Simulation summary

Task: estimate the r2SCAN result for a freestanding 0.71 nm (111) film of gold (Fm-3m) (3 layers of atoms, upper face decorated with ordered nitrogen adatoms (6.8 nm⁻²), J ∥ [1-21], T = 300 K) (remark: not checked against measurements; the adsorbed layer is unstable against desorbing as molecules).
Answer: conductance per unit width in the ballistic limit 5.32 G₀/nm, ballistic conductance normalised to cross-sectional area 0.576 ×10¹⁵ S/m², ballistic conductance per unit area normalised by its bulk value 0.666, conductivity ratio σ/σ_bulk assuming equal, constant relaxation times 0.351 and ballistic conductance relative to the clean film along the same crystal direction 0.642

Q: What does transition-state theory on r2SCAN+rVV10 give for a single Ti adatom on Cu(110) under 3% of biaxial compression (remark: not checked against measurements; the adatom is metastable, as it's lower once it enters or rearranges the surface; the prefactor is assumed, and may be tenfold off)?
A: The rate per path of the adatom exchange mechanism with a surface-layer atom at 25 °C is 1.7e+09 s⁻¹, the rate per path of the adatom exchange mechanism with a surface-layer atom at 100 °C is 7.3e+09 s⁻¹, the rate per path of the adatom exchange mechanism with a surface-layer atom at 250 °C is 4e+10 s⁻¹ and the rate per path of the adatom exchange mechanism with a surface-layer atom at 400 °C is 1e+11 s⁻¹.

Task: estimate the HISS + transition-state theory with r2SCAN prefactors result for a single H substituting for one O in amorphous In–W oxide of composition In:W = 14:1 (mean across sites) (remark: a learned potential made the glass; not checked against measurements; only 4 of 12 sites gave a value; in r2SCAN it would probably ionise first at some sites).
Answer: log10 of the lowest-barrier hop's rate per second (charge +1, the O about the H rearrange, at 100 °C) 5.4, log10 of the lowest-barrier hop's rate per second (charge +1, the O about the H rearrange, at 250 °C) 7.6 and log10 of the lowest-barrier hop's rate per second (charge +1, the O about the H rearrange, at 400 °C) 8.8

Q: What does r2SCAN give for InGaZnO4 (R3m) with Pb on 11.1% of the Ga sites (1.4×10²¹ cm⁻³) (crystal with Ga and Zn in separate layers, periodic array of neutral dopants, at the undoped r2SCAN lattice, no spin-orbit coupling) (remark: not checked against measurements; its carriers are neither clearly free nor bound)?
A: The calculated Pb s in-gap level position (majority spin, mean) relative to the valence band maximum is 1.45 eV, the calculated bottom of the Pb s in-gap level in the majority-spin channel, referenced to the valence band maximum is 1.33 eV, the calculated E_top(Pb s, majority spin, in gap) − E_VBM is 1.54 eV, the majority-spin in-gap Pb s level occupation is 96 % and the Pb weight of the majority-spin Pb s gap level is 33 %.

Q: What does PBEsol at r2SCAN's lattice give for the P_Ge–V_Ge pair in α-quartz germania (charge state -1, C1 symmetry) (remark: further local modes may be missing)?
A: The shortest P–O bond length at the defect is 1.474 Å and the bond length r(O–O) in the defect center is 1.457 Å.

Task: estimate the r2SCAN result for an In atom (bonded to 5 O; 3.46 Å from the defect) at an O vacancy (charge +2; the missing O was bonded to 2 In and 1 Ga; nearest metals Ga at 1.8 Å, In at 2.4 Å, In at 2.6 Å, Zn at 3.2 Å and In at 3.5 Å) in amorphous indium gallium zinc oxide with an atomic ratio of In:Ga:Zn = 5:1:6 (remark: not checked against measurements; a learned potential made the glass; without the cell's charged background, about 0.2 eV higher per unit of positive charge; with the core hole its sign may differ).
Answer: initial-state In 1s binding energy relative to the average for indium in the defect-free film 0.26 eV and initial-state contribution to the In 1s binding energy shift, referenced to the same atom with no defect present 0.17 eV

Task: estimate the PBEsol result for the band of the Si-O stretch of OH bonded to Si (mixed with the motion of the slab's own bonds; 3 modes per cell) at the reacting site before the step Hf-O-H* + ZnEt2 → Hf-O-ZnEt* + C2H6 (earlier: HfCl4 binds at O-H and loses Cl as HCl, then H2O replaces the grafted group's Cl with OH, releasing HCl (three times)) on α-cristobalite SiO2(101) surface with 4.9 single silanol groups per nm² (1.6 nm² supercell) (remark: such values missed their lab check in r2SCAN+rVV10).
Answer: intensity-weighted mean harmonic frequency 944 cm⁻¹

Task: estimate the r2SCAN result for an O atom (bonded to 4 In; 2.53 Å from the defect) at interstitial H (charge -1; as a hydroxyl; nearest metals In at 2.5 Å, In at 2.6 Å, In at 2.7 Å, In at 2.8 Å and In at 2.9 Å) in amorphous In2O3 (remark: such values missed their lab check; a learned potential made the glass; it may ionize in a larger cell; metals trap two of the electrons, and in HSE06 such forms are almost never as stable as charge +1; includes a lasting rearrangement of the glass; the sign means little, as η is near 1).
Answer: ¹⁷O quadrupolar coupling constant C_Q 2.42 MHz and asymmetry parameter η of the electric field gradient tensor 0.95

Task: estimate the PBE0-D3(BJ)//ωB97X-D3(BJ) result for gas-phase CH3CH2I activation by Pt(CH3)2(CO)2 through oxidative addition to yield Pt(C2H5)(CH3)2I(CO)2 (remark: the same calculation in ωB97M-V missed its lab check on activation energies; backside and radical paths weren't searched).
Answer: enthalpic barrier at 298 K from infinitely separated reactants along the singlet reaction path 190.4 kJ mol⁻¹

Q: What does HSE06 give for Sb_Zn in zinc-blende ZnS (F-43m) (remark: the host's gap may be too narrow)?
A: The (2+/1+) defect level above the top of the valence band is 0.55 eV, the (2+/1+) defect level below the bottom of the conduction band is 2.83 eV, the (1+/0) defect level above the top of the valence band is 2.24 eV, the (1+/0) defect level below the bottom of the conduction band is 1.14 eV, the (0/1−) defect level above the top of the valence band is 2.94 eV and the (0/1−) defect level below the bottom of the conduction band is 0.44 eV.

Q: What does r2SCAN on HSE06 geometries give for Ir on Ga's site in β-Ga2O3 (C2/m) (charge +1, spin 1/2, on the Ga site with 6 O at a mean 2.00 Å, about Cs symmetry, nucleus: O with 2 Ga at 1.86 to 1.98 Å and 1 Ir at 1.99 Å, 1.99 Å from the atom with the most spin, mean of 2 alike)?
A: The ¹⁷O quadrupole coupling constant is 5.80 MHz and the net unpaired spin inside the atomic Voronoi polyhedron is 0.047 electrons.

Task: estimate the rev-vdW-DF2 result for the reaction (CH3)3CNH2* → CH3C(CH2)(CH3)NH2* + H* on Mo(110) precovered with 5.3 Br per nm² (1.12 nm² cell) (remark: this method missed its lab check on clean surfaces' barriers; the layer rearranges into a higher form than its reference, and a lower one may exist; any barrier to entering the layer is left out).
Answer: E_a,app (from the gas-phase reactant) -0.13 eV

Q: What does PBEsol ΔSCF on r2SCAN+rVV10 geometries give for an N atom (in C9H17N2Zr; bonded to 2 C and Zr, and to Ti of the surface; one of 2 alike) of the adsorbed product of the step ZrCp(NMe2)3 → Zr(C5H5)(NMe2)2* + NMe2* on bare TiN(100) (coverage 0.86 per nm²) (remark: not checked against measurements; the program warned about the relaxation's electronic state; the product may have lower forms)?
A: The core-level N 1s binding-energy shift (relative to N bonded to 2 C and Zr in gaseous ZrCp(NMe2)3, a mean over 3 such atoms, after adding the adsorbate-free surface's work function) is -1.02 eV.

Q: What does r2SCAN molecular dynamics give for a primary O recoil in hafnia (baddeleyite-type monoclinic phase, a < b < c, β = 99°, 3 Hf neighbours, 192 atoms at 0 K, PKA launched ≈3° from [-100], at 59° to the closest bond vector, impact parameter 1.0 Å to the Hf atom 3.4 Å along the path) (remark: not checked against measurements)?
A: The excess energy of the relaxed damaged cell over the undamaged cell following a recoil of 42.8 eV is 4.87 eV.

Task: estimate the PBE0-D3(BJ)/SMD//B3LYP-D4 result for the aqueous cleavage of the Si-O bond of Si(OH)3-OSi(OH)2F (a cluster model of SiO2) by acid hydrolysis with H3O⁺ (3 further explicit waters, etchant at 1 mol/L, associative path) (remark: this method missed its lab check; the change with temperature is unreliable; a structure keeps a stray imaginary mode; probably too high, as the hydronium must stay beside the bond).
Answer: decadic logarithm of the Eyring–Polanyi rate per bond in s⁻¹ at 80 °C with etchant at 1 mol dm⁻³ -2.2 and decadic logarithm of the Eyring–Polanyi rate per bond in s⁻¹ at 160 °C with etchant at 1 mol dm⁻³ -1.5

Q: What does PBE0-D3(BJ)/SMD//B3LYP-D4 give for the aqueous cleavage of the Si-Si bond of SiH(OSiH3)2-SiH3 (a cluster model of silicon's native oxide) by NH2O⁻ (3 further explicit waters, etchant at 1 mol/L, associative path) (remark: this method missed its lab check)?
A: The ΔG‡(25 °C, largest rise from reactants or any earlier minimum) is 33.9 kJ mol⁻¹ and the decadic logarithm of the Eyring–Polanyi rate per bond in s⁻¹ at 25 °C with etchant at 1 mol dm⁻³ is 6.9.

Q: What does PBEsol ΔSCF on r2SCAN+rVV10 geometries give for a C atom (bonded to H, 2 C and Hf; C-C 1.43 to 1.46 Å, C-Hf 2.38 Å) of intact adsorbed Hf(MeCp)2Me(OMe) on clean Ru(0001) (surface coverage 0.63 nm⁻²) (remark: not checked against measurements; partly dissociated, with a bond stretched by over 18%; at best metastable, as a reacted form is lower)?
A: The core-level C 1s binding-energy shift (relative to C bonded to H, 2 C and Hf in gaseous Hf(MeCp)2Me(OMe), a mean over 4 such atoms, after adding the adsorbate-free surface's work function) is -0.73 eV.

Q: What does rev-vdW-DF2 give for an ordered monolayer of the alcohol C12H26O (R-OH → RO* + H*, R = dodecyl, H* on a surface anion) on adsorbate-free monoclinic ZrO2(001) surface (2.48 × 10¹⁴ molecules/cm², 2 per cell) (remark: includes a rearrangement of the surface)?
A: The number of gauche torsions along the tails, N_g is 0 per cell, the average number of molecule–surface bonds is 1.5 per molecule and the bond length ⟨r(O_mol–Zr_surf)⟩ is 2.10 Å.

Task: estimate the r2SCAN+rVV10 result for one Ne atom in amorphous Sc2O3 (at one cell's bottleneck, in a ring of 3 Sc and 3 O atoms, centred 1.8 Å from the nearest atom of the undisturbed glass, closest contact Ne to O 2.15 Å) (remark: not checked against measurements; a learned potential made the glass).
Answer: activation energy for permeation, from the gas phase to the top of the easiest path through the glass 2.84 eV, overall diffusion barrier along the optimal minimum-energy path (MEP) through the glass, referenced to the lowest-energy site 1.79 eV and zero-point energy correction to the permeation barrier 0.05 eV

Task: estimate the optB88-vdW//rev-vdW-DF2 result for H2O on EtCp-precovered Rh(211) (1.7 EtCp/nm²) (1.78 nm² surface supercell) (remark: the same calculation in rev-vdW-DF2 missed its lab check on clean surfaces; the clean surface's cell may differ in width).
Answer: change in adsorption energy relative to the clean surface (positive = weaker binding) 0.03 eV

Task: estimate the r2SCAN result for a Zn atom (bonded to 5 O; 2.79 Å from the defect) at an O vacancy holding one H (charge +1; as H on metal; the missing O was bonded to 2 Ga and 1 Zn; nearest metals Ga at 1.7 Å, Zn at 2.1 Å, Ga at 2.8 Å, Zn at 2.9 Å and In at 3.4 Å) in amorphous indium gallium zinc oxide with an atomic ratio of In:Ga:Zn = 2:1:2 (remark: not checked against measurements; a learned potential made the glass; includes a lasting rearrangement of the glass; without the cell's charged background, about 0.2 eV higher per unit of positive charge; with the core hole its sign may differ).
Answer: initial-state Zn 1s binding energy relative to the average for zinc in the defect-free film -0.34 eV and initial-state contribution to the Zn 1s binding energy shift, referenced to the same atom with no defect present 0.20 eV

Q: What does r2SCAN on r2SCAN+rVV10 geometries give for a surface Si atom (bonded to 3 N and H; 0.3 Å above the adsorbate-free surface's top heavy atom) beside intact adsorbed ZnEt2 on clean β-Si3N4(10-10) surface (surface coverage 0.76 nm⁻²) (remark: at best metastable, as a reacted form is lower)?
A: The ground-state Bader charge of Si is 2.94 e and the Q_Bader of Si (final state, incl. core-hole charge) is 2.59 e.

Task: estimate the optB86b-vdW on r2SCAN geometries result for Na migration by the vacancy mechanism in ZrB2 (P6/mmm) (on Zr's site, paired with a vacancy of Zr) (remark: the same calculation in r2SCAN missed its lab check; may not be converged with the cell's size; a lower, disordered structure isn't counted).
Answer: Q at fixed vacancy concentration 5.34 eV

Task: estimate the HSE06 result for interstitial H near the interface of SiO2 on the polar faces of 4H-SiC (model 3) (0.1 Å into the amorphous SiO2 from interface 2, the C face, (000-1), of 4H-SiC against SiO2, bonded to 1 C at charge +1, bonded to 1 Si at charge -1, Fermi level at the VBM of 4H-SiC, against H2 molecules) (remark: one site in one model; not checked against measurements).
Answer: defect formation energy in charge state +1 -0.77 eV and defect formation energy in charge state 0 2.27 eV

Task: estimate the r2SCAN result for iridium replacing silicon at the Shockley partial of 90° character in silicon (Fd-3m) (Burgers vector 1/6⟨112⟩, line along ⟨110⟩, glide plane (111), core structure: glide set, with the double-period reconstruction, one defect per 15.4 Å of line) (remark: not checked against measurements).
Answer: charge transition level ε(0/-1) at the dislocation core, relative to the bulk VBM 0.13 eV, Fermi level above the bulk VBM at which the defect in the bulk changes between charge states +1 and 0 0.45 eV and Fermi level above the bulk VBM at which the defect in the bulk changes between charge states 0 and -1 0.76 eV

Task: estimate the HSE06 ΔSCF on r2SCAN+rVV10 geometries result for a surface Al atom (bonded to 3 O, and to Cl of the adsorbate; 1.7 Å below the adsorbate-free surface's top heavy atom) beside reacted BCl3 (split into BCl2 (on O) and Cl (on Al)) on hydroxylated α-Al2O3(0001), with 5.1 terminal OH and 5.1 bridging OH per nm² (coverage 0.73 per nm²) (remark: its lab check passed, but had no case like this; other products may be lower).
Answer: Al 2p3/2 core-level shift with respect to the substrate line 0.01 eV

Q: What does CCSD(T)//ωB97X-D3(BJ) give for gaseous Ru(MeCp)(NH2) (name: amido(methylcyclopentadienyl)ruthenium) (remark: not checked against measurements)?
A: The vertical ionization potential is 7.08 eV, the adiabatic ionisation potential (AIP) is 6.93 eV, the adiabatic electron affinity EA_ad is 0.31 eV and the vertical electron detachment energy of the anion is 0.42 eV.

Task: estimate the optB88-vdW//rev-vdW-DF2 result for Al(CH3CH(CH2)CH3)Cl2 adsorbed on Al-terminated NiAl(100) (remark: the same calculation in rev-vdW-DF2 missed its lab check).
Answer: energy of adsorption (negative = exothermic) -2.82 eV and ΔE_f [Al(s), CH4(g), HCl(g), H2(g) reference] -2.69 eV

Task: estimate the r2SCAN-D4/SMD//B3LYP-D4 result for the splitting of Ti(OH)3-OTi(OH)3 (TiO2 model cluster) at the Ti–O bond by H2O2 (its O–O bond remaining unbroken) under aqueous conditions (3 added explicit waters, c(etchant) = 1 mol/L, via initial addition of the new group to the metal) (remark: this method missed its lab check; includes the metal's uptake of water; the metal may hold too few waters; forms with a further bridge, which can be much lower, were left out).
Answer: free energy of intermediate 3 with respect to the isolated reactants at 25 °C (bond not yet cleaved, metal bearing a new group other than water) -51.0 kJ mol⁻¹ and fourth transition-state free energy with respect to infinitely separated reactants (titanium–oxygen bond cleavage, 25 °C) -1.9 kJ mol⁻¹

Task: estimate the r2SCAN ΔSCF on r2SCAN+rVV10 geometries result for a surface Co atom (bonded to 9 Co, and to Cl of the adsorbate; level with the adsorbate-free surface's top heavy atom; one of 9 alike) beside the adsorbed product of the step MoCl3* → MoCl2* + Cl* (earlier: MoCl5 dissociates at its bond to Cl, then the fragment gives Cl to the face) on bare Co(0001) (coverage 1.19 per nm²) (remark: its lab check passed, but had no case like this; the product may have lower forms; about the mean of a spin-split line).
Answer: Co 2p3/2 core-level shift with respect to the substrate line -0.18 eV, initial-state contribution to the Co 2p3/2 core-level shift relative to the substrate peak -0.12 eV and core-hole screening contribution to the Co 2p3/2 BE shift relative to the substrate signal -0.06 eV

Task: estimate the LAK on r2SCAN geometries result for 3.0×10²¹ cm⁻³ Mn-doped SiC (polytype 4H, P63mc, C-site dopant fraction 6.25%) (q = 0 dopants repeated periodically, hexagonal site bonded to 4 Si, r2SCAN lattice constants of the undoped host, Cₛ site symmetry, spin-orbit omitted) (remark: not checked against measurements; another form is close in energy, and other methods may prefer it).
Answer: calculated band center of the lowest spin-majority impurity band in the band gap, measured from the valence band maximum 0.49 eV, calculated onset of the lowest majority-spin impurity band in the gap relative to E_VBM 0.18 eV, calculated E_top − E_VBM of the lowest majority-spin in-gap impurity band 0.80 eV, filling fraction of the lowest in-gap impurity band in the majority spin channel 100 %, localization on Mn of the lowest majority-spin impurity band in the gap 67 % and manganese-neighbour weight of the lowest majority-spin impurity band in the gap 11 %

Task: estimate the HSE06 result for Sr on B's site in BN (F-43m) (remark: this charge state isn't settled).
Answer: Sr–N nearest-neighbour bond length for charge -1 2.01 Å and distance of the Sr atom from the lattice site, charge -1 0.03 Å